First-principles data

B4Ru4Y (space group P4_2/n, No. 86) was studied in r²SCAN, where its stiffness coefficient c11 equals 306 GPa, its stiffness coefficient c12 equals 215 GPa, its stiffness coefficient c13 equals 188 GPa, its stiffness coefficient c33 equals 427 GPa, its stiffness coefficient c44 equals 111 GPa and its stiffness coefficient c66 equals 100 GPa.